amorphous HfO$_2$ surface with 6.7 OH per square nanometre, recoil ejection of Hf(OH) from the surface, 21.96 eV kick of the Hf(OH) group as a whole away from the surface along its normal, attached through 5 Hf-O bonds, Hf 3.64 Å below the topmost atom, 1.19 nm² cell at 0 K, one trajectory, fragment = kicked atoms with any co-departing ligands, minus dropped ones; r2SCAN molecular dynamics (remark: may be off, as the trajectory didn't conserve energy well; a learned potential made the glass); elevation gain of the departing fragment at 259.5 fs 6.51 Å